Compound & Symmetry & System & Functional & Remark & Isotropic ⁹¹Zr hyperfine coupling a [MHz] \\
\hline
monoclinic ZrO2 & P21/c & C on O's site next to Hf on Zr's site, charge -1, spin 1/2, on the O site with 4 Zr at a mean 2.21 Å, about C1 symmetry, nucleus: Zr with 6 O at 2.06 to 2.33 Å and 1 C at 2.19 Å, 2.19 Å from the atom with the most spin & r2SCAN on HSE06 geometries & this charge is never the stable one; the isotropic part is numerically unsure by about 3 MHz; the isotropic part lacks core polarization; in a test radical the isotropic part was over 25% off the all-electron value & -30.8 \\
ordered Hf$_{0.5}$Zr$_{0.5}$O$_2$ & Pc & W–H defect pair ($\mathrm{W_{Hf}}$–$\mathrm{H_{i}}$), polar orthorhombic phase, Hf and Zr in alternate (001) planes, charge -2, spin 1/2, about C1 symmetry, nucleus: Zr with 7 O at 2.03 to 2.35 Å, 3.76 Å from the atom with the most spin & DD-PBE0 on HSE06 geometries & hardly checked against measurements for such a metal; the isotropic part is numerically unsure by about 3 MHz; the isotropic part lacks core polarization & -7.55 \\